Compound, Case, Theory, Remark, Result
"HNEtMe adsorbed on Si(100)-(2×1), with one OH and one H on each dimer, and every OH on the same side of the row", "not dissociated, surface concentration 0.85E14 cm-2", HSE06-D3//r2SCAN+rVV10, not checked against measurements, E_ads (negative for stable adsorption) -0.91 eV
"HBr on the OH/H-terminated Si0.5Ge0.5(100) surface (OH on each dimer's Si, H on its Ge, on alternate sides of the row)", "not dissociated, surface concentration 0.82E14 cm-2", r2SCAN+rVV10, not checked against measurements; one random arrangement of the alloy, E_ads (negative for stable adsorption) -0.47 eV
"H(ads) on bare Pt(111), atomic adsorption", 0.94/nm² coverage, RPA@PBEsol//r2SCAN+rVV10, -, E_ads (negative for stable adsorption) -2.77 eV
atomic Cl adsorbed on Al-terminated θ-CuAl2(001) precovered with 9.6 Cl per nm², A = 1.46 nm², RPBE//rev-vdW-DF2, the same calculation in rev-vdW-DF2 missed its lab check on clean surfaces; the surface itself rearranges; an adsorbed state may be short-lived; the layer has a lower arrangement that the search missed; may include a further rebuilding of the surface, adsorption energy (negative values indicate binding) -2.69 eV; weakening of adsorption relative to the clean surface (positive if weaker) 0.89 eV
DMATMS adsorbed on the bare Rh(111) surface, "not dissociated, surface concentration 1.01E14 cm-2", rev-vdW-DF2, the same calculation in r2SCAN+rVV10 missed its lab check, E_ads (negative for stable adsorption) -1.21 eV
"H2S adsorbed on Ge(100)-(2×1), with one H on each dimer atom", "coverage 0.78 per nm², intact", RPA@PBEsol//r2SCAN+rVV10, not checked against measurements, E_ads (negative for stable adsorption) -0.17 eV
"RuCp2 adsorbed on bare α-quartz SiO2(0001), closed by siloxane bridges", "coverage 0.70 per nm², intact", RPBE-D3//r2SCAN+rVV10, not checked against measurements, E_ads (negative for stable adsorption) -0.49 eV
H2O adsorbed on Si-terminated tetragonal MoSi2(112) precovered with 7.3 O per nm², 1.24 nm² cell, RPBE//rev-vdW-DF2, the same calculation in rev-vdW-DF2 missed its lab check on clean surfaces; the surface itself rearranges; the layer rearranges into a lower form than its reference; the layer has a lower arrangement that the search missed; may include a further rebuilding of the surface, adsorption energy (negative values indicate binding) -0.32 eV; weakening of adsorption relative to the clean surface (positive if weaker) -0.19 eV
SiMe3Cl adsorbed on bare β-Si3N4(0001), "coverage 0.67 per nm², intact", CCSD(T)-corrected RPA+rSE//r2SCAN+rVV10, "not checked against measurements; the surface is metastable, as it has a lower form; at best metastable, as a reacted form is lower in r2SCAN+rVV10", E_ads (negative for stable adsorption) -1.21 eV
SiH3Br adsorbed on Si-terminated ZrSi2(021) (axes c < a < b), -, r2SCAN+rVV10//rev-vdW-DF2, the same calculation in rev-vdW-DF2 missed its lab check, "adsorption energy (negative values indicate binding) -0.53 eV; E_form (ref. SiH4(g), HBr(g), H2(g)) -1.30 eV"
CH2F2 adsorbed on amorphous Al2O3 with 7.2 OH per nm², "coverage 0.90 per nm², intact", rev-vdW-DF2//r2SCAN+rVV10, "not checked against measurements; one small patch, and a learned potential made the glass; the surface is metastable, as it has a lower form", E_ads (negative for stable adsorption) -0.47 eV
atomic O on the unpassivated (-111) facet of m-ZrO2, 0.75/nm² coverage, rev-vdW-DF2//r2SCAN+rVV10, not checked against measurements, E_ads (negative for stable adsorption) -3.03 eV; E_ad referenced to 0.5 O2 0.05 eV
"2,2,6,6-tetramethyl-3,5-heptanedione (enol) adsorbed on amorphous HfO2 with 6.7 OH per nm²", "not dissociated, surface concentration 0.42E14 cm-2", ωB97M-V//r2SCAN+rVV10, "not checked against measurements; one small patch, and a learned potential made the glass", E_ads (negative for stable adsorption) -1.77 eV
RuOF adsorbed on Ru(0001) precovered with 23.6 B per nm², 1.02 nm² cell, r2SCAN+rVV10//rev-vdW-DF2, "the same calculation in rev-vdW-DF2 missed its lab check on clean surfaces; a pose with a barely broken bond is lower; an adsorbed state may be short-lived; the layer has a lower arrangement that the search missed; the search may have missed a lower arrangement of the layer; may be bound too weakly, as this method favours another spin", adsorption energy (negative values indicate binding) -7.07 eV; weakening of adsorption relative to the clean surface (positive if weaker) -1.78 eV
"CF2 adsorbed on H-terminated 4H-SiC(0001), with one H on each top Si atom", "not dissociated, surface concentration 1.02E14 cm-2", ωB97M-V//r2SCAN+rVV10, "not checked against measurements; at best metastable, as a reacted form is lower in r2SCAN+rVV10", E_ads (negative for stable adsorption) -0.13 eV
EtOH adsorbed on bare Cu2O(111), "not dissociated, surface concentration 0.81E14 cm-2", ωB97M-V//r2SCAN+rVV10, -, E_ads (negative for stable adsorption) -1.52 eV
adsorbed SiF4 on bare Ir(111), "not dissociated, surface concentration 0.98E14 cm-2", rev-vdW-DF2, the same calculation in r2SCAN+rVV10 missed its lab check, E_ads (negative for stable adsorption) -0.21 eV
"EtCOOH adsorbed on amorphous Si2N2O with 1.7 NH2, 3.4 OH and 3.4 NH per nm²", "not dissociated, surface concentration 0.85E14 cm-2", rev-vdW-DF2//r2SCAN+rVV10, "not checked against measurements; one small patch, and a learned potential made the glass; the surface is metastable, as it has a lower form", E_ads (negative for stable adsorption) -0.90 eV
"CO adsorbed on the clean NiSi(010) surface, indexed in the Pnma setting with b shortest", "not dissociated, surface concentration 0.89E14 cm-2", RPA@PBEsol//r2SCAN+rVV10, "not checked against measurements; the thin slab distorts; the surface is metastable, as it has a lower form", E_ads (negative for stable adsorption) -0.85 eV
BHF2 adsorbed on the Mo (110) facet, -, r2SCAN+rVV10//rev-vdW-DF2, the same calculation in rev-vdW-DF2 missed its lab check, "adsorption energy (negative values indicate binding) -1.42 eV; E_form (ref. HF(g), BH3(g), H2(g)) -4.43 eV"
SiCl4 adsorbed on AlN(10-10) with one OH on each top Al and one H on each top N, "not dissociated, surface concentration 1.08E14 cm-2", ωB97M-V//r2SCAN+rVV10, "not checked against measurements; the surface is metastable, as it has a lower form; at best metastable, as a reacted form is lower in r2SCAN+rVV10", E_ads (negative for stable adsorption) -0.71 eV
"H2O adsorbed on GaN(0001), with OH on three in four of the top Ga atoms and H2O on the rest", "not dissociated, surface concentration 0.95E14 cm-2", rev-vdW-DF2//r2SCAN+rVV10, "not checked against measurements; the slab has an unscreened polarization field; the surface is metastable, as it has a lower form; a bond of the surface opens", E_ads (negative for stable adsorption) -0.75 eV
C2H2 adsorbed on Al3Sc(111) exposing both Al and Sc atoms, -, RPBE//rev-vdW-DF2, the same calculation in rev-vdW-DF2 missed its lab check, "adsorption energy (negative values indicate binding) -1.71 eV; E_f (vs. CH4(g), H2(g)) 2.83 eV"
CuO adsorbed on the Cu (111) facet, -, rev-vdW-DF2, this method missed its lab check, "adsorption energy (negative values indicate binding) -4.02 eV; formation energy, ΔE_form, using solid Cu, H2O gas and H2 gas as references 1.60 eV"